Computed values

Compound, System, Theory, Atoms-in-molecules (AIM) Bader charge of Sr [e], Total Bader charge of the ligands [e], Outward displacement of the Sr atom [Å], Shortest Sr–surface bond length [Å], "CN of Sr to the surface (remaining bonds, excluding ligands)"
SrF2(111), "top Sr atom (originally bonded to 7 F) carrying 2 HCOO (the surface has 2 F fewer), 1.29 nm² cell", r2SCAN+rVV10, 1.71, -1.72, 0.04, 2.43, 5